Relaxed structures from a DFT study of Zn on Ga's site at the perfect screw dislocation in GaAs (F-43m)

They can include metastable forms and reference structures, such as a clean host or a free molecule. Learned potentials proposed many of the starting structures, and made any amorphous part.

The defect in the dipole's cell (As288Ga287Zn, net moment 1 μB), relaxed in r2SCAN:
576
Lattice="21.2493 -19.6576 2.0034 20.655 19.6576 -2.0062 0 0 16.0337" pbc="T T T"
Ga 30.107 10.24 -0.975
As 27.773 9.48 -0.752
Ga 13.839 6.889 -0.673
As 13.843 9.343 -0.744
As 25.46 6.196 -0.561
Ga 16.155 10.179 -0.596
Ga 23.124 10.264 -0.567
As 16.153 12.634 -0.562
Ga 25.431 13.561 -0.594
As 18.511 6.124 -0.5
Ga 20.82 6.967 -0.484
As 20.811 9.422 -0.528
As 23.116 12.72 -0.508
Ga 18.462 13.476 -0.475
Ga 18.54 3.672 -0.354
As 18.439 15.929 -0.329
Ga 20.738 16.784 -0.299
As 27.827 -0.395 0.039
Ga 16.428 0.38 -0.04
Ga 40.738 0.401 0.021
As 20.662 19.233 -0.031
Ga 5.793 0.484 0.112
As 25.701 -3.662 0.395
Ga 14.124 -2.954 0.384
As 5.689 2.923 0.385
Ga 35.979 3.602 0.419
Ga 28.017 -2.823 0.483
As 33.663 2.728 0.564
Ga 8.005 3.696 0.621
As 11.855 -3.88 0.693
As 8.01 6.162 0.735
As 30.401 -6.953 0.841
Ga 11.813 -6.295 0.772
Ga 31.29 6.953 0.893
As 10.335 9.401 0.986
As 31.29 9.411 0.977
As 9.461 -6.964 1.117
Ga 10.33 6.94 1.065
Ga 32.714 -6.159 1.179
As 32.699 -3.681 1.234
Ga 28.917 3.804 1.237
As 28.944 6.237 1.209
Ga 12.664 10.181 1.21
As 12.728 2.784 1.333
Ga 26.613 10.287 1.294
As 15.019 6.09 1.376
As 17.325 9.379 1.426
As 24.295 9.458 1.423
As 26.616 12.747 1.364
Ga 14.976 13.456 1.424
Ga 7.043 -2.766 1.526
Ga 15.031 3.633 1.524
As 21.989 6.158 1.53
Ga 17.332 6.924 1.479
Ga 24.298 7.003 1.454
Ga 19.636 10.219 1.476
As 19.626 12.673 1.524
Ga 21.935 13.516 1.52
As 4.742 -3.638 1.583
Ga 35.026 -2.922 1.569
As 26.634 2.93 1.577
As 10.714 -0.568 1.661
As 19.71 2.851 1.688
Ga 22.01 3.704 1.672
As 21.901 15.968 1.676
As 34.882 -0.478 1.882
Ga 12.947 0.37 1.921
Ga 26.604 0.485 1.913
As 17.502 -0.454 2.03
As 24.35 -0.397 2.001
Ga 2.284 0.439 2.003
Ga 19.793 0.404 1.981
Ga 37.21 0.366 1.991
As 6.962 -0.332 2.094
As 20.009 -16.807 2.29
Ga 22.311 -15.954 2.306
As 22.201 -3.691 2.296
Ga 17.571 -2.905 2.279
Ga 24.506 -2.842 2.336
As 22.283 -13.501 2.444
As 19.922 -6.989 2.444
As 15.27 -3.753 2.405
As 37.161 2.808 2.378
Ga 4.535 3.73 2.407
Ga 17.625 -12.746 2.488
Ga 24.594 -12.665 2.518
As 17.619 -10.287 2.541
As 24.59 -10.208 2.549
Ga 19.933 -9.446 2.493
Ga 15.28 -6.206 2.539
Ga 22.233 -6.146 2.45
As 15.308 -13.588 2.582
As 26.903 -6.915 2.612
As 29.239 -3.65 2.615
Ga 10.613 -2.913 2.613
Ga 26.903 -9.369 2.683
As 9.177 3.013 2.723
Ga 32.499 3.612 2.712
Ga 12.966 -9.478 2.756
As 12.969 -7.028 2.772
Ga 29.234 -6.115 2.791
As 32.469 6.083 2.823
Ga 30.112 10.245 3.035
Ga 9.079 0.609 3.068
As 11.524 6.108 3.138
As 33.913 -7.024 3.194
Ga 8.29 -6.098 3.187
As 30.118 3.018 3.208
Ga 11.525 3.641 3.232
Ga 31.538 -2.924 3.259
Ga 13.842 6.918 3.336
Ga 27.781 7.004 3.267
As 13.833 9.379 3.263
As 27.784 9.461 3.265
As 8.316 -3.628 3.361
Ga 16.151 10.193 3.41
Ga 23.119 10.256 3.442
As 16.143 12.649 3.442
Ga 25.425 13.553 3.406
Ga 29.869 0.661 3.502
As 18.503 6.113 3.507
As 25.465 6.192 3.454
Ga 20.814 6.959 3.524
As 20.807 9.414 3.479
As 23.113 12.711 3.498
Ga 18.454 13.486 3.533
As 36.211 -3.747 3.561
Ga 3.545 -2.832 3.645
As 16.219 2.809 3.589
Ga 25.477 3.741 3.587
Ga 38.514 -2.904 3.689
As 23.18 2.887 3.697
Ga 18.529 3.657 3.655
As 18.425 15.941 3.677
Ga 20.727 16.792 3.712
As 38.443 -0.454 3.942
As 3.391 -0.393 3.987
As 20.959 -0.426 4.008
As 27.764 -0.386 3.967
Ga 16.264 0.371 3.973
Ga 23.236 0.439 3.984
Ga 33.852 0.359 4.027
Ga 40.738 0.401 3.997
As 20.64 19.24 3.984
As 13.937 -0.484 4.072
Ga 5.657 0.44 4.073
As 31.652 -0.654 4.222
As 23.481 -16.771 4.286
Ga 18.819 -16.002 4.323
As 18.737 -3.73 4.297
Ga 21.036 -2.876 4.271
Ga 18.759 -6.184 4.442
As 25.688 -3.651 4.409
Ga 14.079 -2.928 4.391
As 5.712 2.908 4.394
Ga 35.973 3.62 4.45
As 18.797 -13.546 4.471
As 25.762 -13.474 4.529
Ga 21.11 -12.701 4.456
As 21.102 -10.244 4.499
Ga 23.417 -9.405 4.537
As 16.45 -7.026 4.528
As 23.406 -6.948 4.481
Ga 28.009 -2.833 4.503
Ga 14.141 -12.774 4.635
Ga 16.454 -9.482 4.562
Ga 25.721 -6.111 4.574
As 33.663 2.77 4.636
Ga 28.076 -12.655 4.701
As 14.141 -10.32 4.708
As 28.077 -10.203 4.709
As 11.745 -3.663 4.679
Ga 7.999 3.833 4.681
Ga 11.759 -6.148 4.772
As 7.989 6.255 4.759
Ga 30.403 -9.422 4.939
As 30.414 -6.967 4.857
Ga 31.288 6.926 4.902
As 10.34 9.413 4.996
As 31.287 9.391 4.979
As 9.451 -6.948 5.134
Ga 10.335 6.955 5.072
Ga 32.762 -6.266 5.193
As 32.778 -3.847 5.242
As 28.962 6.158 5.233
Ga 12.667 10.186 5.246
Ga 26.603 10.288 5.294
As 12.722 2.734 5.371
Ga 28.944 3.695 5.375
As 15.013 6.072 5.378
As 17.323 9.376 5.427
As 24.29 9.452 5.431
As 26.6 12.741 5.371
Ga 14.982 13.452 5.446
Ga 7.061 -2.809 5.499
Ga 15.029 3.608 5.539
As 21.985 6.157 5.537
Ga 17.327 6.917 5.485
Ga 24.294 6.996 5.466
Ga 19.636 10.219 5.481
As 19.629 12.676 5.525
Ga 21.94 13.522 5.524
As 4.747 -3.653 5.582
Ga 35.055 -2.939 5.579
As 26.63 2.914 5.606
Ga 9.043 0.555 5.673
As 19.709 2.85 5.693
Ga 22.011 3.703 5.681
As 21.912 15.977 5.675
As 35.088 -0.493 5.937
As 17.499 -0.463 5.976
As 6.835 -0.389 6.024
As 24.396 -0.392 6.025
Ga 2.279 0.441 6.043
Ga 19.78 0.4 5.957
Ga 37.343 0.365 6.008
Ga 26.679 0.479 5.971
Ga 12.852 0.329 6.135
As 20.002 -16.81 6.291
Ga 22.306 -15.961 6.307
As 22.202 -3.689 6.313
Ga 17.561 -2.911 6.273
As 22.285 -13.506 6.449
As 15.262 -3.763 6.385
Ga 24.506 -2.837 6.36
As 37.187 2.805 6.384
Ga 4.531 3.73 6.387
Ga 17.624 -12.74 6.501
Ga 24.597 -12.664 6.527
Ga 19.933 -9.443 6.504
As 19.923 -6.986 6.458
Ga 15.276 -6.217 6.534
Ga 22.234 -6.144 6.463
As 15.309 -13.578 6.606
As 17.619 -10.283 6.555
As 24.589 -10.21 6.557
As 26.903 -6.93 6.616
As 29.242 -3.653 6.622
Ga 12.959 -9.488 6.729
Ga 26.908 -9.388 6.685
As 12.958 -7.032 6.718
As 9.172 2.868 6.654
Ga 29.227 -6.114 6.79
Ga 10.611 -3.015 6.825
Ga 32.421 3.623 6.79
As 32.459 6.093 6.849
Ga 30.106 10.232 7.039
As 10.698 -0.59 7.084
As 31.693 -0.569 7.119
As 11.509 6.1 7.14
Ga 8.268 -6.107 7.205
Ga 31.589 -2.982 7.177
Ga 11.481 3.639 7.206
Ga 27.771 7.018 7.249
As 33.916 -7.021 7.255
As 30.12 2.83 7.339
Ga 13.84 6.887 7.339
As 13.845 9.34 7.266
As 27.775 9.466 7.256
As 8.273 -3.651 7.399
Ga 16.156 10.178 7.418
Ga 23.122 10.265 7.448
As 16.156 12.633 7.45
Ga 25.428 13.565 7.416
As 18.51 6.124 7.514
As 25.463 6.183 7.459
Ga 20.819 6.967 7.532
As 20.809 9.422 7.487
As 23.114 12.721 7.507
Ga 18.464 13.476 7.54
As 36.215 -3.754 7.588
Ga 3.56 -2.821 7.644
As 16.242 2.815 7.604
Ga 25.479 3.729 7.623
Ga 38.514 -2.906 7.71
As 23.173 2.887 7.707
Ga 18.539 3.672 7.662
As 18.443 15.93 7.683
Ga 20.741 16.786 7.715
Ga 33.812 0.313 7.948
As 38.457 -0.459 7.997
As 3.488 -0.379 7.998
As 20.921 -0.422 8.01
As 27.796 -0.391 8.024
Ga 16.429 0.379 7.975
Ga 23.21 0.437 7.98
Ga 40.736 0.403 8.028
As 20.666 19.235 7.977
As 14.188 -0.506 8.059
Ga 5.791 0.484 8.126
As 23.474 -16.767 8.295
Ga 18.83 -15.994 8.332
As 18.72 -3.723 8.304
Ga 21.021 -2.871 8.277
As 25.695 -3.663 8.419
Ga 14.123 -2.956 8.4
Ga 30.012 0.524 8.45
As 5.689 2.923 8.4
Ga 35.983 3.614 8.446
As 18.806 -13.541 8.478
As 25.765 -13.473 8.539
Ga 21.116 -12.699 8.461
As 21.106 -10.244 8.506
Ga 23.419 -9.406 8.546
As 16.438 -7.017 8.538
As 23.409 -6.951 8.489
Ga 18.749 -6.178 8.451
Ga 28.007 -2.816 8.508
Ga 16.444 -9.475 8.573
Ga 25.723 -6.117 8.579
As 33.682 2.742 8.628
Ga 8.004 3.695 8.637
Ga 14.129 -12.753 8.651
Ga 28.072 -12.633 8.745
As 14.123 -10.288 8.718
As 28.078 -10.184 8.735
As 11.854 -3.883 8.709
Ga 11.811 -6.299 8.787
As 8.01 6.16 8.752
As 30.411 -6.949 8.863
Ga 31.286 6.959 8.914
Ga 30.411 -9.413 8.951
As 10.338 9.396 9.002
As 31.291 9.416 8.993
As 9.46 -6.97 9.131
Ga 10.33 6.936 9.082
Ga 32.73 -6.17 9.218
As 28.941 6.254 9.228
Ga 12.672 10.158 9.228
As 32.728 -3.7 9.295
As 12.728 2.783 9.349
Ga 28.959 3.828 9.303
Ga 26.609 10.296 9.296
As 15.018 6.089 9.391
As 17.325 9.378 9.441
As 24.294 9.458 9.436
As 26.614 12.753 9.372
Ga 14.989 13.44 9.445
Ga 7.041 -2.765 9.541
Ga 15.031 3.632 9.54
As 21.987 6.159 9.545
Ga 17.332 6.923 9.494
Ga 24.298 7.002 9.469
Ga 19.637 10.219 9.492
As 19.627 12.673 9.539
Ga 21.935 13.518 9.536
As 4.739 -3.634 9.595
Ga 35.049 -2.935 9.598
As 26.669 2.906 9.612
As 10.714 -0.568 9.676
As 19.709 2.851 9.705
Ga 22.009 3.704 9.692
As 21.901 15.97 9.692
As 34.976 -0.487 9.941
Ga 12.947 0.369 9.936
As 17.499 -0.454 10.049
As 24.345 -0.396 10.027
Ga 2.287 0.44 10.015
Ga 19.788 0.405 10.003
Ga 26.616 0.439 9.968
Ga 37.274 0.376 10.022
As 6.96 -0.331 10.109
As 20.01 -16.806 10.301
Ga 22.311 -15.952 10.32
As 22.196 -3.692 10.313
Ga 17.57 -2.904 10.297
As 15.269 -3.752 10.422
Ga 24.497 -2.838 10.357
As 37.186 2.818 10.394
Ga 4.535 3.731 10.422
As 22.285 -13.498 10.459
Ga 17.629 -12.741 10.505
Ga 24.596 -12.662 10.534
Ga 19.934 -9.444 10.509
As 19.922 -6.988 10.461
Ga 22.232 -6.145 10.467
As 15.314 -13.579 10.604
As 17.621 -10.283 10.558
As 24.594 -10.204 10.565
As 26.913 -6.906 10.628
Ga 15.279 -6.205 10.556
As 29.271 -3.623 10.636
Ga 10.613 -2.913 10.628
Ga 26.908 -9.361 10.699
As 9.177 3.012 10.739
Ga 32.487 3.657 10.747
Ga 12.967 -9.475 10.772
As 12.969 -7.026 10.788
Ga 29.244 -6.095 10.804
As 32.481 6.119 10.846
Ga 30.01 0.64 10.997
Ga 30.112 10.259 11.048
Ga 9.077 0.607 11.084
As 33.931 -7.054 11.215
Ga 8.289 -6.096 11.199
Ga 11.525 3.639 11.249
As 11.524 6.105 11.155
Ga 31.593 -2.935 11.334
As 30.135 3.052 11.278
Ga 27.765 7.05 11.264
As 13.837 9.367 11.284
As 27.776 9.495 11.271
As 8.315 -3.626 11.375
Ga 13.844 6.91 11.355
Ga 16.155 10.185 11.43
Ga 25.426 13.553 11.421
As 18.503 6.114 11.523
As 25.465 6.193 11.465
Ga 20.813 6.96 11.539
As 20.807 9.415 11.495
Ga 23.12 10.258 11.456
As 16.15 12.64 11.464
As 23.113 12.713 11.513
As 36.235 -3.765 11.581
As 16.217 2.811 11.606
Ga 25.487 3.735 11.593
Ga 18.459 13.481 11.552
Ga 38.533 -2.909 11.708
Ga 3.546 -2.831 11.661
As 23.183 2.892 11.714
Ga 18.526 3.659 11.671
As 18.433 15.936 11.7
Ga 20.732 16.791 11.732
As 38.487 -0.457 11.967
As 3.389 -0.392 12.003
As 20.96 -0.422 12.028
As 27.91 -0.322 11.974
Ga 16.262 0.373 11.991
Ga 23.236 0.444 12.004
Ga 33.96 0.377 12.045
Ga 40.77 0.403 12.018
As 20.65 19.239 12.012
As 13.936 -0.481 12.089
Ga 5.656 0.44 12.089
As 31.737 -0.586 12.25
As 23.482 -16.77 12.3
Ga 18.837 -15.994 12.34
As 18.738 -3.725 12.315
Ga 21.037 -2.872 12.288
As 25.698 -3.637 12.418
Ga 14.08 -2.925 12.407
As 5.71 2.908 12.41
As 18.807 -13.538 12.487
As 25.762 -13.474 12.545
Ga 21.118 -12.695 12.473
As 21.107 -10.238 12.515
As 16.454 -7.018 12.545
As 23.412 -6.941 12.495
Ga 18.763 -6.179 12.459
Ga 28.004 -2.768 12.482
Ga 36.005 3.641 12.46
Ga 16.46 -9.472 12.579
Ga 23.421 -9.399 12.553
Ga 25.728 -6.098 12.586
As 33.704 2.793 12.634
Ga 14.151 -12.753 12.653
Ga 28.075 -12.656 12.717
As 14.149 -10.303 12.726
As 28.077 -10.204 12.725
As 11.746 -3.658 12.695
Ga 7.998 3.832 12.697
Ga 11.76 -6.142 12.787
As 7.988 6.253 12.775
As 30.412 -6.972 12.87
Ga 31.288 6.965 12.91
Ga 30.403 -9.427 12.954
As 10.339 9.409 13.012
As 31.291 9.421 12.995
As 9.452 -6.937 13.148
Ga 10.334 6.952 13.088
Ga 32.768 -6.313 13.204
As 28.944 6.252 13.228
As 32.815 -3.9 13.264
Ga 28.93 3.819 13.317
Ga 12.668 10.174 13.266
Ga 26.601 10.296 13.313
As 12.721 2.734 13.389
As 15.013 6.071 13.4
As 17.325 9.374 13.448
As 24.29 9.456 13.446
As 26.6 12.746 13.39
Ga 7.062 -2.808 13.516
Ga 17.328 6.916 13.504
Ga 24.293 7.002 13.474
Ga 19.638 10.217 13.499
As 19.632 12.674 13.546
Ga 14.983 13.443 13.464
Ga 21.943 13.52 13.543
As 4.747 -3.652 13.598
Ga 35.08 -2.963 13.593
As 26.651 2.929 13.612
Ga 15.029 3.608 13.558
As 21.985 6.16 13.552
Ga 9.042 0.556 13.69
As 19.707 2.852 13.708
Ga 22.007 3.707 13.69
As 21.914 15.975 13.696
As 35.159 -0.511 13.938
As 17.499 -0.459 13.994
As 6.833 -0.388 14.041
As 24.428 -0.379 14.028
Ga 19.78 0.403 13.974
Ga 37.398 0.375 14.028
Ga 26.728 0.477 13.959
Ga 2.286 0.439 14.066
Ga 12.851 0.329 14.153
As 20.014 -16.807 14.309
Ga 22.314 -15.958 14.325
As 22.212 -3.681 14.327
Ga 17.563 -2.907 14.29
As 15.264 -3.757 14.403
Ga 24.517 -2.826 14.369
As 37.203 2.81 14.397
Ga 4.532 3.729 14.405
As 22.289 -13.503 14.466
Ga 17.638 -12.728 14.516
Ga 24.599 -12.664 14.544
Ga 19.94 -9.435 14.52
As 19.929 -6.979 14.474
Ga 22.241 -6.137 14.478
As 15.325 -13.56 14.621
As 17.627 -10.272 14.571
As 24.589 -10.21 14.573
As 26.898 -6.933 14.628
Ga 15.28 -6.209 14.55
As 29.218 -3.663 14.611
Ga 12.966 -9.47 14.745
Ga 26.907 -9.39 14.701
As 12.962 -7.018 14.735
As 9.171 2.869 14.671
Ga 32.474 3.684 14.748
Ga 29.218 -6.121 14.801
Ga 10.611 -3.013 14.843
As 31.674 -0.618 14.769
As 32.477 6.138 14.85
Ga 31.56 -3.028 15.13
As 10.697 -0.589 15.102
Ga 8.268 -6.104 15.223
As 30.136 3.026 15.245
Ga 11.48 3.64 15.224
As 11.508 6.101 15.158
As 33.918 -7.035 15.274
Ga 27.766 7.037 15.271
As 8.273 -3.648 15.417
Zn 29.814 0.695 15.432
As 36.217 -3.761 15.613
As 16.242 2.816 15.623
Ga 25.466 3.744 15.6
Ga 38.516 -2.91 15.73
Ga 3.563 -2.824 15.664
As 23.169 2.89 15.716
Ga 33.791 0.314 15.837
As 38.46 -0.463 16.03
As 3.49 -0.381 16.021
As 20.931 -0.418 16.022
Ga 23.224 0.44 15.98
As 14.188 -0.504 16.076
As 23.476 -16.768 16.315
Ga 18.844 -15.989 16.35
As 18.726 -3.718 16.32
Ga 21.028 -2.867 16.291
As 18.811 -13.537 16.495
Ga 21.12 -12.696 16.479
As 21.108 -10.242 16.523
As 23.41 -6.95 16.506
Ga 18.755 -6.173 16.467
As 25.764 -13.473 16.557
Ga 16.454 -9.464 16.589
Ga 23.42 -9.404 16.563
As 16.444 -7.009 16.555
Ga 25.724 -6.116 16.594
Ga 14.146 -12.728 16.661
As 14.132 -10.269 16.733
Ga 28.072 -12.634 16.761
As 28.075 -10.186 16.751
Ga 30.408 -9.416 16.966
